GaAlSi2Se2 [P-3m1], temperature: 300 | r²SCAN+D4 | highest directional κ_L at 300 K (r2SCAN+vdW) 28.4 W/(m·K) | direction-averaged phonon thermal conductivity of the isotopically pure crystal at 300 K from the Boltzmann transport equation with r2SCAN 21.06 W/(m·K) | four-phonon contribution to the total scattering rate of heat-carrying phonons at 300 K (BTE, r2SCAN) 6.8 % | phonon mean free path at which the normalized cumulative κ_L reaches 0.5 (BTE with r2SCAN, T = 300 K) 91.1 nm | aa component of the lattice thermal conductivity tensor at 300 K (BTE with r2SCAN force constants) 28.37 W/(m·K) | lattice thermal conductivity along the b axis at 300 K (BTE, r2SCAN) 28.37 W/(m·K)
BeCl2 [I-42d] | r²SCAN+rVV10 | highest directional κ_L at 300 K (r2SCAN+vdW) 6.1 W/(m·K)